Computed values

Q: What does DFT (LDA) give for a neutral V_{Se} center in Hg1 Li2 Se4 Si1 in #121 (relative to the pure elements, supercell of 32 atoms) (remark: doubtful: it includes the strain energy of another functional's geometry)?
A: The defect formation enthalpy ΔHf is 2.48 eV.

Q: What does optB88-vdW give for a neutral V_{S} center in La2 Nb2 O5 S2 in #139 (relative to the pure elements, supercell of 33 atoms) (remark: doubtful: it includes the strain energy of another functional's geometry)?
A: The defect formation enthalpy ΔHf is 4.28 eV.

Task: estimate the DFT-PBEsol result for a neutral Hg_{i} center in Hg1 Se2 Tl2 in #14 (relative to the pure elements, supercell of 30 atoms).
Answer: defect formation enthalpy ΔHf 0.70 eV

Q: What does DFT-PBEsol give for a neutral V_{Fe} center in Fe6 Sn6 Ti1 in #191 (relative to the pure elements, supercell of 39 atoms) (remark: not the ground state)?
A: The defect formation enthalpy ΔHf is 0.46 eV.